Simulation summary

Formula  Space group  System  Functional  Remark  Result
β-Si3N4  P63/m  Ga on Si's site, charge -1  r2SCAN  -  Ga off-centering distance d_off 0.04 Å
CCHCHCCCO adsorbed on Rh(211)  -  -  rev-vdW-DF2  -  smallest bond length between C of the adsorbate and Rh of the surface 1.95 Å; smallest bond length between O of the adsorbate and Rh of the surface 2.17 Å; r_max(C–C), adsorbate-internal bonds 1.46 Å; r_max(C–H), adsorbate-internal bonds 1.10 Å; intra-adsorbate C–O bond length 1.26 Å
cyclo[CH2CH2CH2CH2CH2] adsorbed on Mo(111)  -  -  detailed balance with unit sticking on optB88-vdW//rev-vdW-DF2  the same calculation in rev-vdW-DF2 missed its lab check on binding energies  log10 of the thermal desorption rate constant k_des in s⁻¹ at 200 °C 9.2; log10 of the thermal desorption rate constant k_des in s⁻¹ at 300 °C 10.3; log10 of the thermal desorption rate constant k_des in s⁻¹ at 400 °C 11.0
dissociation of adsorbed CCHCHC into adsorbed CHCHC and adsorbed atomic carbon on the Si-terminated (111) surface of C54 TiSi2  -  -  RPBE//rev-vdW-DF2  not checked against measurements; the surface itself rearranges  reaction energy for separately adsorbed reactants and products 0.06 eV
Ru(0001) with adsorbed CH3C(C)CHC  -  -  optB88-vdW//rev-vdW-DF2  the same calculation in rev-vdW-DF2 missed its lab check  formation energy with CH4(g) and H2(g) as reference states 3.92 eV
chlorine-passivated germanium (001) surface with 2×1 periodicity  -  reaction SiCl2(g) + Cl* → SiCl3* (insertion in a surface bond) at a surface Ge atom, 2.56 nm² cell  ωB97M-V//r2SCAN+rVV10  not checked against measurements  transition-state energy relative to the adsorbed state 0.24 eV; saddle-point energy relative to the separated reactants -0.07 eV; ΔE‡_rev 2.03 eV; effective energy barrier (largest climb from any state to any later state on the path) 0.24 eV
reaction Al(N(CH3)2)(hfac)* → Al(hfac)* + N(CH3)2* on Al-terminated θ-CuAl2(001)  -  hfac: hexafluoroacetylacetonate  rev-vdW-DF2  this method missed its lab check; the barrier may be far too high, as the path may not begin at the reactant's lowest pose  reaction barrier measured from the adsorbed reactant 1.33 eV
Cl-covered Si(001)-2×1  -  reaction H(g) + Cl* → HCl(g) (abstraction by a radical) at a surface Ge atom next to Si, 2.36 nm² cell  transition-state theory on HSE06-D3(BJ)//r2SCAN+rVV10 with a ωB97M-V cluster correction  r2SCAN+rVV10 missed its lab check on barriers  base-10 logarithm of the per-site rate (s⁻¹, per free site) of barrier crossing from the gas at 1 Torr and 400 °C 4.0; base-10 logarithm of the per-site rate (s⁻¹, per free site) of barrier crossing from the gas at 1 Torr and 600 °C 4.5; base-10 logarithm of the per-site rate (s⁻¹, per free site) of barrier crossing from the gas at 1 Torr and 800 °C 4.8; base-10 logarithm of the per-site rate (s⁻¹, per free site) of barrier crossing from the gas at 1 Torr and 1000 °C 5.0
gas-phase dissociation GaH3(thf) → GaH2(thf) + H  -  thf: tetrahydrofuran  B2GP-PLYP-D3(BJ)//ωB97X-D3(BJ)  not checked against measurements  bond dissociation energy at 0 K 3.49 eV
α-Al2O3  R-3c  interstitial Au  r2SCAN with HSE06 band edges  a lower state may be missing; the carriers may be the host's own; a further charge may be stable  minimum stable charge q_min -1 e
In4AsP3  P-43m  interstitial B, an ordered alloy  r2SCAN+rVV10 with HSE06 band edges  a charge may not be stable; a lower state may be missing  (3+/1+) transition level above the valence band 0.19 eV; (3+/1+) transition level below the conduction band 0.96 eV
a shorted capacitor of polar (Pca21) HfO2 (001) between Ti(0001) electrodes  -  8 cation planes thick, hcp Ti strained to fit the film, abrupt single-domain model, polarization counted from cubic fluorite  r2SCAN+rVV10  not checked against measurements  Ez in the film (+z along the out-of-plane polarization) -2.0 MV/cm
single ruthenium atom on the (111) face of platinum  -  -  transition-state theory on r2SCAN+rVV10  this method missed its lab check on barriers  per-path rate constant for hopping in the lowest-barrier direction at 25 °C 1.6e+08 s⁻¹; per-path rate constant for hopping in the lowest-barrier direction at 100 °C 1.2e+09 s⁻¹; per-path rate constant for hopping in the lowest-barrier direction at 250 °C 1.1e+10 s⁻¹; per-path rate constant for hopping in the lowest-barrier direction at 400 °C 3.8e+10 s⁻¹
hydrogenated amorphous silicon carbonitride (SiCN:H) with 21% H (modelled as Si46N32C26H28)  -  reaction Si-H + H2O → Si-OH + H2 of one molecule with one Si-H bond, at one 1.49 Å bond picked for a low transition state, with the attacked Si bonded to 1 H, 1 N and 2 C, and the leaving H to 1 Si  PBE0-D3(BJ) on r2SCAN+rVV10 geometries  barely checked against measurements; the glass is a bond-switching model; other bonds change too; this glass's gap and easiest reactions may be those of defects; probably about 0.2 eV too low, to judge by coupled cluster on molecules  reaction barrier measured from the free molecule and the empty glass 0.93 eV; energy barrier relative to the most stable pre-reaction complex at the bond 1.75 eV
tetragonal (P42/nmc) Hf0.5Zr0.5O2:Mg with Mg at a cation-site fraction of 6.25% and compensating V_O at an O-site fraction of 3.12%  -  clamped to the polar phase's (001) plane at 0% biaxial strain, in its own lowest orientation, one quasi-random Hf15Zr15Mg2O62 cell  r2SCAN  not checked against measurements; the tetragonal cell is distorted, and is tetragonal only on average  shortest edge length of the pseudo-cubic unit cell 5.056 Å; intermediate pseudo-cubic cell parameter 5.077 Å; longest edge of the pseudocubic cell 5.236 Å
the gas-phase reaction In(NEtMe)3 + H2O → In(NEtMe)2(OH) + HNEtMe  -  -  CCSD(T)//PBE0-D3(BJ)  not checked against measurements; the saddle lies below the separated products; the reactants first form a complex; the barrier from the reactants' complex may be much higher  one-step barrier height in enthalpy at 298 K with respect to the free reactants -48.7 kJ/mol
Mg–V pair (neutral atoms, isolated)  -  lowest electronic state found, relative to the separate atoms  scalar-relativistic ωB97M-V  not checked against measurements  pair potential V(r) at r = 1.6 Å 6.724 eV; pair potential V(r) at r = 1.8 Å 3.558 eV; pair potential V(r) at r = 2 Å 1.730 eV; pair potential V(r) at r = 2.2 Å 0.664 eV; pair potential V(r) at r = 2.4 Å 0.125 eV; pair potential V(r) at r = 2.6 Å -0.109 eV
amorphous GaZnO_x (Ga/Zn = 1/5)  -  O atom (bonded to 1 Ga and 3 Zn; 3.54 Å from the defect) at an O vacancy holding one H (charge -1; as H on metal; the missing O was bonded to 1 Ga and 2 Zn; nearest metals Zn at 1.8 Å, Zn at 2.1 Å, Zn at 2.7 Å, Zn at 2.7 Å and Ga at 2.9 Å)  HSE06 on r2SCAN geometries  such values missed their lab check; a learned potential made the glass; metals trap two of the electrons, and in HSE06 such forms are almost never as stable as charge +1  ¹⁷O NMR quadrupolar coupling parameter C_Q -3.22 MHz
tetragonal (P42/nmc) HfO2 with Y on 6.25% of the cation sites and compensating vacancies on 1.56% of the O sites  -  clamped to the polar phase's (001) plane at -2% biaxial strain, in its own lowest orientation, one quasi-random Hf30Y2O63 cell  LDA  not checked against measurements  one third of the trace of the optical dielectric tensor 5.17
amorphous InGaZnO4 (cooled at 270 K/ps)  -  O atom (bonded to 2 Ga and 1 Zn at 1.86 to 1.92 Å), defect-free, quenched sample 6  r2SCAN  such values missed their lab check; a learned potential made the glass  ¹⁷O NMR quadrupolar coupling parameter C_Q 4.47 MHz; asymmetry parameter η of the electric field gradient tensor 0.43
regular Si-Si bond near the interface of SiO2 on Si(001) under 1.5% biaxial compression  -  1.6 Å into the Si from interface 1, at a site bonded to 1 O + 3 Si  HSE06  one site in one model; shallow levels aren't counted  single stable charge state over the full range of EF in the Si gap 0.00 e
LaAuSb  P63/mmc  r2SCAN structure  r2SCAN+SOC + Boltzmann transport with a constant mean free path  the same calculation in r2SCAN missed its lab check; without dispersion, so weakly bound layers or chains may lie too far apart; its Fermi surface is small, so slight doping could change this greatly  apparent Hall density at T = 295 K based on the magnitude of the average RH 0.0205 ×10²² cm⁻³; Hall mobility per nm of mean free path at 295 K 7.30 cm² V⁻¹ s⁻¹
monoclinic ZrO2  P21/c  C on O's site next to Si on Zr's site, charge +2, on the O site with 3 Zr at 2.05 to 2.16 Å, atom: Zr with 6 O at 2.04 to 2.29 Å and 1 C at 2.44 Å, 2.2 Å from the defect  HSE06 ΔSCF on r2SCAN geometries  such values missed their lab check, which had only other elements  Zr 3d core-electron binding energy shift (ΔCEBE) relative to the pristine lattice -0.21 eV
hexagonal lutetium rhodium boride LuRh3B2  P6/mmm  averaged over orientations, single crystal with fully diffuse surfaces  r2SCAN+SOC + a Boltzmann size-effect model  not checked against measurements; its bulk resistivity comes from a calculation that missed its lab check  square-wire resistivity at 295 K and 5 nm linewidth 127 uOhm cm; square-wire resistivity at 295 K and 10 nm linewidth 96.1 uOhm cm; square-wire resistivity at 295 K and 20 nm linewidth 80.6 uOhm cm; square-wire resistivity at 295 K and 50 nm linewidth 71.8 uOhm cm